Calculated properties

C on O's site next to a vacancy of O in β-Ga2O3 (space group C2/m) (on the O site with 3 Ga neighbours at a mean 1.91 Å and the O site with 4 Ga neighbours at a mean 2.01 Å, net spin 1 μB at charge +1 and 0 μB at charge 0, in a metastable form at charge +1) was studied in HISS (remark: one charge is never the lowest (negative U); such values missed their lab check), where its vertical emission energy if radiative (electron capture at charge +1) equals 0.82 eV and its vertical photoionization energy (electron release from charge 0) equals 3.72 eV.